{"compound": "Pt9Ga3B4", "space_group": "P-62c", "system": "neutral gallium vacancy (VGa)", "method": "r2SCAN", "change in total supercell magnetisation on introducing a vacancy [μ_B]": 0.00}
{"compound": "Zn2Fe3CrO8", "space_group": "R-3m", "system": "neutral iron vacancy (VFe)", "method": "r2SCAN+U", "change in total supercell magnetisation on introducing a vacancy [μ_B]": -3.98}
{"compound": "Ac3N2", "space_group": "R-3m", "system": "neutral nitrogen vacancy (VN)", "method": "r2SCAN", "change in total supercell magnetisation on introducing a vacancy [μ_B]": 0.00}
{"compound": "ThHf4C5", "space_group": "R-3m", "system": "neutral carbon vacancy (VC)", "method": "r2SCAN", "change in total supercell magnetisation on introducing a vacancy [μ_B]": 0.00}
{"compound": "Ba3Fe2O6", "space_group": "I4/mmm", "system": "neutral Fe vacancy", "method": "r2SCAN", "change in total supercell magnetisation on introducing a vacancy [μ_B]": 2}
{"compound": "KLi3Fe(C2O4)3", "space_group": "R-3c", "system": "neutral iron vacancy (VFe)", "method": "r2SCAN+U", "change in total supercell magnetisation on introducing a vacancy [μ_B]": -2}
{"compound": "BiMg2O4", "space_group": "C2/m", "system": "neutral Bi vacancy", "method": "r2SCAN", "change in total supercell magnetisation on introducing a vacancy [μ_B]": 0.00}
{"compound": "Na2GeTeO6", "space_group": "P-31c", "system": "neutral oxygen vacancy (VO)", "method": "r2SCAN", "change in total supercell magnetisation on introducing a vacancy [μ_B]": 0.00}
{"compound": "SrLaMgRuO6", "space_group": "Pc", "system": "neutral oxygen vacancy (VO)", "method": "r2SCAN", "change in total supercell magnetisation on introducing a vacancy [μ_B]": 1.92}
{"compound": "Sc4As3Se", "space_group": "Cmmm", "system": "neutral selenium vacancy (VSe)", "method": "r2SCAN", "change in total supercell magnetisation on introducing a vacancy [μ_B]": 0.00}
{"compound": "Ca2AgSn2", "space_group": "C2/m", "system": "neutral tin vacancy (VSn)", "method": "r2SCAN", "change in total supercell magnetisation on introducing a vacancy [μ_B]": 0.00}
{"compound": "Sr12Al14O33", "space_group": "P1", "system": "neutral strontium vacancy (VSr)", "method": "r2SCAN", "change in total supercell magnetisation on introducing a vacancy [μ_B]": 0.00}
{"compound": "Al6C3N2", "space_group": "R-3m", "system": "neutral aluminum vacancy (VAl)", "method": "r2SCAN", "change in total supercell magnetisation on introducing a vacancy [μ_B]": 1.24}
{"compound": "Cd3BeSe4", "space_group": "P-43m", "system": "neutral selenium vacancy (VSe)", "method": "r2SCAN+rVV10", "change in total supercell magnetisation on introducing a vacancy [μ_B]": 0.00}
{"compound": "Au2Bi3", "space_group": "P63/mmc", "system": "neutral Bi vacancy", "method": "r2SCAN+rVV10", "change in total supercell magnetisation on introducing a vacancy [μ_B]": 0.00}
{"compound": "SrCoRuO5", "space_group": "C2/c", "system": "neutral oxygen vacancy (VO)", "method": "r2SCAN", "change in total supercell magnetisation on introducing a vacancy [μ_B]": 0.00}
{"compound": "LiGaO2", "space_group": "Pna21", "system": "neutral O vacancy", "method": "r2SCAN", "change in total supercell magnetisation on introducing a vacancy [μ_B]": 0.00}
{"compound": "thiogallate-type CdAl2S4", "system": "neutral cadmium vacancy (VCd)", "method": "r2SCAN", "change in total supercell magnetisation on introducing a vacancy [μ_B]": 2}
{"compound": "SrV4O10", "space_group": "P-1", "system": "neutral V vacancy", "method": "r2SCAN+U", "change in total supercell magnetisation on introducing a vacancy [μ_B]": -5}
{"compound": "CoAl3", "space_group": "C2/m", "system": "neutral aluminum vacancy (VAl)", "method": "r2SCAN", "change in total supercell magnetisation on introducing a vacancy [μ_B]": 0.00}
{"compound": "SrMn7O12", "space_group": "Im-3", "system": "neutral oxygen vacancy (VO)", "method": "r2SCAN", "change in total supercell magnetisation on introducing a vacancy [μ_B]": 2}
{"compound": "Sr2Ca2MnFe3O12", "space_group": "Pm", "system": "neutral oxygen vacancy (VO)", "method": "r2SCAN+U", "change in total supercell magnetisation on introducing a vacancy [μ_B]": 1.99}
{"compound": "MgCr2S4", "space_group": "Fd-3m", "system": "neutral Cr vacancy", "method": "r2SCAN", "change in total supercell magnetisation on introducing a vacancy [μ_B]": -6}
{"compound": "galaxite (MnAl2O4)", "system": "neutral aluminum vacancy (VAl)", "method": "r2SCAN", "change in total supercell magnetisation on introducing a vacancy [μ_B]": 0.00}